Computed values

r²SCAN on r²SCAN+rVV10 geometries gives intact adsorbed BuNH2 on bare Mo(110) surface (surface concentration Γ = 0.89 nm⁻²) an adsorbate-modified work function of 3.58 eV.
r²SCAN on r²SCAN+rVV10 geometries predicts that intact adsorbed H2 on bare Rh(111) (coverage 1.01 per nm²) (remark: partly dissociated, with a bond stretched by over 18%; at best metastable, as a reacted form is lower) has an adsorbate-modified work function of 4.97 eV.
r²SCAN on r²SCAN+rVV10 geometries gives reacted HBr (split into Br (on Ru) and H (on Ru)) on bare Ru(0001) surface (surface concentration Γ = 0.99 nm⁻²) (remark: other products may be lower) an adsorbate-modified work function of 4.90 eV.
r²SCAN on r²SCAN+rVV10 geometries gives intact adsorbed NMe3 on O-covered Ir(111) (0.25 ML, fcc sites, 2×2) (surface concentration Γ = 0.98 nm⁻²) an adsorbate-modified work function of 4.51 eV.
r²SCAN on r²SCAN+rVV10 geometries gives intact adsorbed MeSO3H on bare Cu(111) (coverage 1.14 per nm²) an adsorbate-modified work function of 4.92 eV.
r²SCAN on r²SCAN+rVV10 geometries predicts that intact adsorbed AlEt3 on bare NiAl(110) surface (surface concentration Γ = 1.08 nm⁻²) has an adsorbate-modified work function of 4.52 eV.
r²SCAN on r²SCAN+rVV10 geometries predicts that reacted Cl2 (split into 2 × Cl (on Ti)) on (111) surface of TiN with a full oxygen overlayer where the next nitrogen layer would lie and hydrogen on every third oxygen atom (surface concentration Γ = 1.08 nm⁻²) (remark: an idealized termination; other products may be lower) has an adsorbate-modified work function of 4.93 eV.
r²SCAN on r²SCAN+rVV10 geometries gives intact adsorbed SiH3(NiPr2) on bare RuAl(110) surface (surface concentration Γ = 1.00 nm⁻²) (remark: at best metastable, as a reacted form is lower) an adsorbate-modified work function of 3.99 eV.
r²SCAN on r²SCAN+rVV10 geometries gives reacted NF3 (split into N (on Ni and Si) and 3 × F (on Si)) on clean NiSi(010) surface (indexed in Pnma with b as the shortest axis) (surface concentration Γ = 0.89 nm⁻²) (remark: the thin slab distorts; the surface is metastable, as it has a lower form; other products may be lower) an adsorbate-modified work function of 5.26 eV.